Computed values

NaAgCdGeSe₄ [I4̄], -0.5% axial strain in the [100] direction | GGA-PBEsol | mean atomic volume: 26.8 Å3/atom
NiGa2S4 [C2/m], -4.5% uniaxial strain along [010], other dimensions held | PBEsol+DMFT | highest long-lived on-site d-electron moment in the paramagnetic (PM) phase: 1.739 μ_B | largest unscreened (instantaneous) d-shell local moment: 1.825 μ_B
Hf2Cr3Mn [R-3m], +1.2% uniaxial strain along [11-20] | HSE06 | lowest zone-centre optic mode frequency (negative when imaginary): 159.7 1/cm
intermetallic Ti₄RhPd [P4/mmm], (001) biaxial strain, ε = -1% | r²SCAN (remark: without LO-TO splitting) | highest-frequency Γ mode without LO–TO splitting: 331 1/cm
black phosphorus, shear strain of +4.5% between the [100] and [001] directions | optB88-vdW | D(E) averaged from about 0.2 eV below to about 0.2 eV above EF: 0.025 states/eV per atom | strain energy per atom: 7.277 meV atom⁻¹ | τ: 2.600 GPa
ordered Cs₀.₅Rb₀.₅AuClF₂ [Cm] | MGGAC (remark: doubtful) | electron effective mass: 6.01 m0
intermetallic TaVTi₄Ga₂ [I4/mmm], keeping the TaVMn₄Ga₂ lattice | PBEsol+DMFT | highest long-lived on-site d-electron moment in the paramagnetic (PM) phase: 0.877 μ_B | largest unscreened (instantaneous) d-shell local moment: 1.996 μ_B | effective mass enhancement: 1.403
ordered BeMgSe₁.₅Te₀.₅ [R3m], -2% axial strain in the [11̄00] direction | r²SCAN+SOC | calculated energy gap: 1.26 eV
Cs₂ZrBr₅I [I4mm], (100) biaxial strain, ε = +0.8% | r²SCAN | c-axis lattice parameter: 11.24 Å | theoretical density: 4.164 g/cc | average distance from each atom to its closest neighbor: 2.953 Å | smallest first-neighbour distance of iodine: 2.900 Å | longest I bond length in the first coordination shell: 2.900 Å | strain along the (100) plane normal: -0.475 %
intermetallic CuAl₅ [Pmmm] | PET-OMAD-S (machine-learned potential) | bulk modulus B0: 88 GPa
scandium hafnium tantalum oxide (ScHfTaO₆) [P4₂nm], +4.5% axial strain in the [100] direction | GW (G0W0 from r²SCAN) | calculated minimum direct band gap: 5.264 eV
Li₂CaSnTe₂Se₂ [Fmm2] | GGA-PBEsol (remark: without LO-TO splitting) | highest-frequency Γ mode without LO–TO splitting: 276 1/cm
CdZn3Te4 [R3m], +4.5% uniaxial strain along [11-20] | PBE0 | calculated minimum direct band gap: 2.399 eV
Ag₂HgSiSe₄ [I4̄2m], shear strain of +4.5% between the [110] and [001] directions | r²SCAN | lowest zone-centre optic mode frequency (negative when imaginary): 14.69 1/cm
Mo2RuCu [P4mm] | GGA-PBEsol | directionally averaged resistivity–mean free path product: 9.951 10⁻¹⁶ Ω m² | basal-plane ρλ: 9.781 10⁻¹⁶ Ω m² | ρ0λ along c: 10.31 10⁻¹⁶ Ω m² | ν_VRH: 0.390 | longitudinal wave speed cL in a polycrystal: 5.731 km s⁻¹ | transverse sound velocity vt of the polycrystalline aggregate: 2.438 km s⁻¹
intermetallic TiZr₂ [P6/mmm] | HSE06 | formation energy: 0.08 eV atom⁻¹